{"formula": "3C-silicon carbide", "case": "Si-site Cu, total magnetic moment 3 μB for q = 0 and 2 μB for q = -1", "xc": "r²SCAN", "remark": "the spin is unsure", "mass-weighted lattice relaxation ΔQ between the 0 and -1 charge states [amu^½ Å]": 0.77, "maximum displacement of any atom between the q = 0 and q = -1 geometries [Å]": 0.06}
{"formula": "sapphire (alumina)", "case": "O-site As, total magnetic moment 0 μB for q = +3 and 1 μB for q = +2, metastable configuration at q = +2", "xc": "r²SCAN", "remark": "it has rearranged away from the named sites; one charge is never the lowest (negative U)", "mass-weighted lattice relaxation ΔQ between the +3 and +2 charge states [amu^½ Å]": 3.77, "maximum displacement of any atom between the q = +3 and q = +2 geometries [Å]": 0.36}
{"formula": "monoclinic hafnium oxide", "case": "complex of O-site C and Hf-site La, on O bonded to 3 Hf at 2.08 Å on average, magnetization 2 μB per cell at charge +1 and 1 μB per cell at charge 0, not the lowest-energy form at charge 0", "xc": "DD-r2SCAN", "remark": "it has rearranged away from the named sites; one charge is never the lowest (negative U)", "mass-weighted lattice relaxation ΔQ between the +1 and 0 charge states [amu^½ Å]": 3.41, "maximum displacement of any atom between the q = +1 and q = 0 geometries [Å]": 0.17}
{"formula": "diamond cubic silicon", "case": "complex of an Au substitutional and a Bi substitutional, total magnetic moment 3 μB for q = +1 and 2 μB for q = 0, metastable configuration at q = 0", "xc": "HISS", "remark": "the spin is unsure", "mass-weighted lattice relaxation ΔQ between the +1 and 0 charge states [amu^½ Å]": 1.28, "maximum displacement of any atom between the q = +1 and q = 0 geometries [Å]": 0.06}
{"formula": "α-quartz silica", "sg": "P3₂21", "case": "complex of Si-site Ge and an O-site vacancy, total magnetic moment 1 μB for q = +1 and 0 μB for q = 0, metastable configuration at q = +1", "xc": "DD-r2SCAN", "remark": "one charge is never the lowest (negative U)", "mass-weighted lattice relaxation ΔQ between the +1 and 0 charge states [amu^½ Å]": 13.38, "maximum displacement of any atom between the q = +1 and q = 0 geometries [Å]": 1.71}
{"formula": "rutile (titanium dioxide)", "case": "Ti-site Ru, total magnetic moment 2 μB for q = +2 and 3 μB for q = +1", "xc": "HSE06", "remark": "depends on the cell's size", "mass-weighted lattice relaxation ΔQ between the +2 and +1 charge states [amu^½ Å]": 2.62, "maximum displacement of any atom between the q = +2 and q = +1 geometries [Å]": 0.12}